orthorhombic Cr2OSI2 (space group Pmm2, orthorhombic), at p = 2 GPa
functional: rev-vdW-DF2
average volume per atom: 21.7 Å3/atom

orthorhombic TaW3Si8 (space group Cmmm, orthorhombic)
functional: PET-OMAD-S (machine-learned potential)
lowest Γ-point phonon frequency excluding acoustic modes (imaginary reported as negative): 114.1 cm-1

orthorhombic Zr2O3S (space group Pmm2, orthorhombic), at the lattice parameters of Zr2O3Se
functional: DFT-PBE
mean distance to the closest neighbouring atom: 2.120 Å
mean distance d_avg of the 4 nearest atoms from the S site: 2.763 Å

CuSbBr4 (space group P2/m)
functional: DFT (LDA)
length of lattice vector a: 6.197 Å
unit cell dimension b: 3.854 Å
lattice constant c: 6.598 Å
theoretical density: 5.328 g/cc
mean distance to the closest neighbouring atom: 2.612 Å
lattice angle β of the conventional cell: 93.19 deg